With PET-MAD-S 1.6 (machine-learned potential), we obtain for Hg3ZnSeTe3 in Pmm2, no. 25 a B0 of 43 GPa.
Calculations on Sb substituting for Pt in PtIn2 in Fm-3m (1 in 8) with r2SCAN meta-GGA yield a near-Fermi-level density of states (DOS, window half-width ≈ 0.4 eV) of 0.320 states/eV per atom.
Calculations on substitutional I on the Te site (I_Te) in La2AsTe in R3m, no. 160 (1 out of 13) with SCAN+rVV10 (remark: doubtful: it includes the strain energy of another functional's geometry) yield a substitutional energy of 0.21 eV.
Calculations on a neutral Te vacancy (site 2 of 4) in a sheet of Sb6SeTe8 (30-atom cell, from the pure elements) with LAK (remark: doubtful: it includes the strain energy of another functional's geometry) yield an E_f of 0.69 eV.
With AM05, we obtain for Cd5Se3Te2(010) surface in R3m, no. 160 (d_slab = 8.8 Å) a conduction band minimum below the vacuum level of 3.90 eV.
With PET-MAD-S 1.6 (machine-learned potential), we obtain for the (001) surface of TlI3 in Pnma (4.8 Å film) a surface energy of 0.09 J/m².
With GGA-PBEsol, we obtain for the (10-10) surface of Zr6AlAs2 in P-62m (19.0 Å film) a surface energy of 1.83 J/m².
With r2SCAN meta-GGA, we obtain for the (11-20) surface of Ti2AlC in R3m (9.1 Å film) a surface energy of 2.49 J/m².
With r2SCAN-L, we obtain for VB in Pnma, no. 62 (remark: doubtful: it includes the strain energy of another functional's geometry) a formation energy from the elements of -0.84 eV/atom. In experiments on VB (Cmcm), the formation enthalpy is -138.49 kJ/mol (298 K).
Calculations on Ca2MgS3 in Immm with GGA-PBEsol yield a harmonic average of the effective mass of holes over crystal directions of 0.494 m₀, a median optical excitation energy of 6.198 eV, a Voigt–Reuss–Hill shear modulus of 42.80 GPa, an E_VRH of 105.5 GPa, a νH of 0.233 and a longitudinal wave velocity of the polycrystalline aggregate of 6.778 km/s.
Calculations on Mg3PtAl3Ge2 in P-62m, no. 189 with MS-PBEl (remark: doubtful) yield a near-Fermi-level density of states (DOS, window half-width ≈ 0.4 eV) of 0.230 states/eV per atom.
Calculations on neutral antisite S on the Se sublattice (S_Se) (3-fold site) in a sheet of Sb6S4Se2Te3 (30-atom host supercell, chemical potentials taken from the elemental phases) with HSE06 hybrid DFT (remark: doubtful: it includes the strain energy of another functional's geometry) yield an E_f of 0.11 eV.